r²SCAN run on Ba6Au2Al [Fmmm, orthorhombic] finished: atomic volume = 43 Å³/atom
AM05 run on (001)-oriented TiGeO4 surface [P21/c, monoclinic], film 9.8 angstroms in thickness finished: calculated Eg^dir = 1.854 eV
PBEsol+DMFT run on Ni4Co3In3 [P2/m] finished: largest persistent d-electron local moment in the paramagnet = 1.766 μB, largest instantaneous d-shell magnetic moment = 1.934 μB
HSE run on stibnite antimony trisulfide, Sb-site vanadium (3-fold site), 1 out of 16 (remark: doubtful: it includes the strain energy of another functional's geometry) finished: energy of substitution = -1.8 eV
GW (G0W0@r2SCAN) run on CaTl2O4 [Cmcm, orthorhombic] finished: calculated largest eigenvalue gap in the neighborhood of the Fermi level = 0.757 eV, calculated highest occupied to lowest unoccupied eigenvalue gap = 0.757 eV
HSE run on NiAl5 [P-3m1], (11-20) surface, 4.2 Å film (remark: doubtful) finished: density of electronic states g(E) within roughly 0.2 eV on either side of the Fermi level = 0.334 states/eV per atom
vdW-DF3-opt2 run on NbW3S6Se2 [Imm2, orthorhombic], W-site Mo (Mo_W) (next to 6 S), 1 out of 6 (remark: doubtful: it includes the strain energy of another functional's geometry) finished: energy of substitution = -0.2 eV
GGA-PBEsol run on SnHg3Se4 [Pmn21, orthorhombic] finished: calculated Eg^dir = 0.789 eV
r²SCAN run on (100)-oriented Y2Sc2CSn2 surface [I4/mmm, tetragonal], film 11.2 angstroms in thickness finished: average nearest-neighbor distance = 2.564 angstrom, separation of the film's two opposite outermost atomic planes = 9.070 angstrom, closest atom–atom distance = 2.242 angstrom
r²SCAN run on Sc5Ir3 [P63/mcm, hexagonal] finished: a-axis lattice constant = 7.873 angstrom, cell length c = 5.682 angstrom
r²SCAN run on WIr2Rh [Amm2], neutral W vacancy (site 1 of 2), 32-atom cell, from the pure elements finished: ΔEf = 2.7 eV
DFT-LDA run on Au4InSi [P-1, triclinic] (remark: doubtful: it includes the strain energy of another functional's geometry) finished: formation energy per atom = 0.0 eV/atom
HSE03 run on HfCu8In3 [P1, triclinic], neutral Cu antisite on the In site (Cu_In) (next to 12 Cu and 4 In), supercell of 36 atoms finished: density of electronic states g(E) within roughly 0.4 eV on either side of the Fermi level = 0.187 states/eV per atom
mBEEF run on (100)-oriented HfGe2BiO8 surface [I-4m2, tetragonal], film 3.4 angstroms in thickness finished: calculated energy band gap = 0.0 eV
rVV10 run on TaNb2WS8 [P-6m2, hexagonal], neutral S monovacancy (V_S) (site 3 of 4), 48-atom supercell, referenced to the pure elements finished: ΔEf = 2.5 eV
PET-OMat-S (machine-learned potential) run on SrAg3Se3 [R-3, rhombohedral], Ag-site Au (Au_Ag), 1 out of 12 finished: energy of substitution = 0.3 eV